At the TM level, KBrF (space group I4/mmm) (remark: doubtful: it includes the strain energy of another functional's geometry) shows a formation energy per atom of -1.95 eV per atom.

According to SCAN+rVV10, CuFS (space group C2/m) (remark: doubtful: it includes the strain energy of another functional's geometry) has a formation energy per atom of -0.83 eV per atom.

At the GW (G0W0@r2SCAN) level, NaSrSb (space group F-43m) shows a calculated bandgap energy of 2.57 eV.

At the HSE06 hybrid DFT level, Co2Fe3Mn3 (space group P21/m) (2 + 2 superlattice) shows a mean atomic volume of 9.8 Å³ per atom.

At the r2SCAN meta-GGA level, Al3Co4Si (space group P4/mmm) shows an electronic DOS in a window of about ±0.4 eV centered on the Fermi energy of 0.318 states/eV per atom, a spin polarisation near the Fermi level of 50.77 % and a maximum site-projected spin moment of 0.708 μB.

According to r2SCAN meta-GGA, In8S2SeTe (space group Pmm2) (1 + 1 superlattice) has a mean bond length at the Te site for 6-fold coordination of 3.031 Å.

According to HSE06 hybrid DFT, NiPtZn6 (space group P4/mmm) (1 + 1 superlattice) has an electronic DOS in a window of about ±0.4 eV centered on the Fermi energy of 0.197 states/eV per atom.

According to SevenNet-l3i5 (machine-learned potential), Ga2IrLi2Ni2Ru (space group P-4m2) (2 + 2 superlattice) has a mean atomic volume of 12.5 Å³ per atom.

According to EAM (force field), Ni4Ti (space group R-3m) has a mean atomic volume of 12.3 Å³ per atom.

At the AM05 level, AgAuCuS2 (space group Pmmn) (2 + 2 superlattice) shows an electronic DOS in a window of about ±0.4 eV centered on the Fermi energy of 0.277 states/eV per atom.

At the r2SCAN meta-GGA level, D022 Al3Ti shows a calculated bandgap energy of 0.00 eV. Measurements on Al3Ti (phase not stated) find a band gap of 0 eV (metallic, no gap).

At the PBEsol+SOC level, AuCuFePt (space group I-4m2) shows an electronic DOS in a window of about ±0.4 eV centered on the Fermi energy of 0.808 states/eV per atom, a maximum site-projected spin moment of 3.084 μB and a maximum absolute site-resolved orbital moment m_orb of 0.066 μB.

According to r2SCAN meta-GGA, AgInSSe (space group Pm) (1 + 1 superlattice) has a formation energy per atom of -0.46 eV per atom.

At the DFT (PBEsol) level, Fe4Ni2AlGa (space group P-4m2) (2 + 2 superlattice) shows a net magnetic moment μ of 1.17 μ_B/atom.

According to r2SCAN meta-GGA, BaAuAs (space group P63/mmc) has a calculated bandgap energy of 0.00 eV.

According to r2SCAN meta-GGA, PtNi3 (space group P63/mmc) has an electronic DOS in a window of about ±0.4 eV centered on the Fermi energy of 1.149 states/eV per atom, a spin polarisation near the Fermi level of -73.19 % and a maximum site-projected spin moment of 0.850 μB.